Formula & Case & Theory & Remark & Electron capture cross section by direct multiphonon emission at 300 K for the defect in charge state +3 [cm²] \\
\hline
monoclinic HfO$_2$ & Ir interstitial, μ$_{tot}$(q = +3) = 0 μB, μ$_{tot}$(q = +2) = 1 μB & r²SCAN + one-dimensional multiphonon theory with HSE06 coupling & a lower electronic state was found; from an extrapolated curve; other routes probably dominate; such values missed their lab check badly, and real capture can be far faster & 5.9e-20 \\